Computed values

| Formula | Space group | Method | Result |
|---|---|---|---|
| thallium iridium fluoride (TlIr$_2$F$_{11}$) | #72 | DFT (r2SCAN) | Ir–F nearest-neighbor distance 1.85 Å; Tl–F nearest-neighbor distance 2.86 Å |
| Fe$_2$P$_5$O$_{15}$ | #7 | r2SCAN+U | valence-band separation E$_{v1}$ − E$_{v2}$ within the VBM spin channel 0.00 eV; absolute energy difference between the majority- and minority-spin VBMs 1.71 eV |
| Mg2InSn3 | Cmmm | DFT (r2SCAN) | L* 91; CIE 1976 a* coordinate 3; b* 1; CIELAB chroma C* 3 |
| CaGeSi | #10 | hybrid DFT (HSE06) | computed energy gap 0.00 eV |
| Sc-Ag-Al compound Sc$_3$AgAl$_2$ | #123 | DFT (r2SCAN) | R(450 nm) 50 %; R(550 nm) 58 %; R(633 nm) 59 %; R(650 nm) 59 % |
| Pd2ZnAl6 | C2/m | DFT (r2SCAN) | elastic stiffness C46 -24.8 GPa |
| monoclinic Rb3Ca2US6 | C2/m, No. 12 | r2SCAN+rVV10 | volume per atom 27.4 Å³ per atom |
| Y-Ru-Zn compound Y$_3$RuZn$_2$ | #65 | DFT (r2SCAN) | unscreened Drude plasma energy 3.51 eV; minimum unscreened plasma energy over polarizations 3.23 eV; lowest plasmon energy 12.84 eV; solar absorptivity of the opaque material 44 %; luminous transmittance of a 10 nm thick film 32 %; energy width ΔE of the hyperbolic window 0.00 eV |